1. Si(100)-(2×1):F with one F per dimer atom, etch step (*Si)SiF3 + Cl2(g) → *SiCl + SiClF3(g) (Cl2 breaking the last Si-Si back bond; once the site has reacted with 2 F2), simulation cell of 1.18 nm²: r²SCAN+rVV10 (remark: not checked against measurements; may include the relief of strain in an etched pit) reaction energy (from the separated reactants to the separated products) -3.16 eV
2. bare Cu(111), reaction Hf(NMe2)4 → C8H23HfN4* + H* (by C-H scission; Hf(NMe2)4 = tetrakis(dimethylamido)hafnium) at a full inhibitor layer of acetic acid (bound by AcOH → C2H3O2* + ½ H2; 6.7 per nm²), less one molecule per cell,, 1.48 nm² cell: optB88-vdW//r²SCAN+rVV10 (remark: not checked against measurements) transition-state energy (relative to the separated reactants) 0.17 eV, activation barrier (from the adsorbed state) 1.14 eV
3. WOCl4(a) → WCl4(a) + O(a) on the W(110) facet: rev-vdW-DF2 (remark: it probably has a faster way to split) W-O distance in the transition state (breaking bond) 2.40 Å, magnitude of the transition state's imaginary frequency (rigid slab) 152 cm-1, net Bader charge on the adsorbate in the transition state -1.85 e, zero-point correction to the forward barrier -0.01 eV
4. Al on In's site with added H near the interface of amorphous Al2O3 on amorphous In3GaZn2O8, 0.1 Å into the amorphous Al2O3 from interface 1: TASK (remark: one site in one model; one charge is only metastable; the glass itself may hold the carrier; includes a wider rearrangement of the stack; the same calculation in HSE06 missed its lab check) transition level above valence band of amorphous In3GaZn2O8 (+1/-1) 2.51 eV
5. reaction SnH2I2(g) → SnHI2(g) + H(g): r²SCAN-D4//ωB97X-D3(BJ) (remark: not checked against measurements) bond dissociation energy at 0 K 2.74 eV
6. Si(NH2)F2-NHSiH3 + H2O reaction in aqueous solution (Si–N cleavage, silicon nitride cluster model), 3 additional explicit water molecules, pure water, associative mechanism: B3LYP-D4/C-PCM (remark: this method missed its lab check; probably overstates the barrier, as another protonated group would leave first; another path, with a much lower barrier, may be taken instead; ωB97M-V's Si-N barriers are far below those from measured etch rates) Gibbs energy rise at 25 °C (between the two points that set ωB97M-V's barrier) 62.4 kJ/mol
7. amorphous InGaZnO4 with 6.9 OH per nm², reaction O-Ga(NMe2)2* + H2O → O-Ga(NMe2)(OH)* + HNMe2 (co-reactant's ligand exchange; following O-H* + Ga(NMe2)3 → O-Ga(NMe2)2* + HNMe2; the grafted Ga is bonded to one O and one OH of the surface), 1.16 nm² cell: rev-vdW-DF2//r²SCAN+rVV10 (remark: not checked against measurements; one patch of a glass that a learned potential made) adsorption energy before reaction (negative if bound) -0.58 eV, reaction energy (from the separated reactants to the separated products) -0.36 eV, reaction energy (from the separated reactants to the adsorbed products, before desorption) -0.36 eV, desorption energy of the gaseous product 0.00 eV
8. reaction RuO4(g) + 8/3 NH3(g) → Ru(s) + 4/3 N2(g) + 4 H2O(g), per Ru atom deposited: RPBE//rev-vdW-DF2 (remark: this method missed its lab check, putting depositions too far uphill) electronic reaction energy -3.83 eV, reaction free energy with each gas at 1 bar (200 °C) -5.14 eV, reaction free energy with each gas at 1 bar (300 °C) -5.40 eV, reaction free energy with each gas at 1 bar (400 °C) -5.65 eV